Calculated properties

[HSE] ST12 Ge, (100) surface, 14.8 Å film with H-terminated surfaces: electron affinity = 3.62 eV
[LDA] K2CaBr4 (space group C2/m), (100) surface, 12.2 Å thick film: electron affinity = 2.04 eV
[BLYP] YGaF6 (space group Fm-3m), (001) surface, 4.1 Å film: electron affinity = 3.55 eV
[r²SCAN] MgPbSe2 (space group R3m), (11-20) surface, 8.0 Å thick film: electron affinity = 2.95 eV